Computed values

Compound; Symmetry; Method; Bulk modulus B_0 [GPa]
V₄GaC₃ (vanadium gallium carbide); P6₃/mmc; r²SCAN; 237
Mg₂CdZn₂S₅ (magnesium cadmium zinc sulfide); I4̄m2; r2SCAN+rVV10; 69
Pt₂TlSb₃ (platinum thallium antimonide); Pm; r²SCAN; 92
CaIn₂P₂ (calcium indium phosphide); P6₃/mmc; r²SCAN; 60
MnSnF₄ (manganese tin fluoride); P1̄; r2SCAN+U; 25
LiCu2O2; Pnma; r²SCAN; 101
CaScO(BO3); Pnma; r²SCAN; 122
Y3FeGe3; C2/m; r²SCAN; 85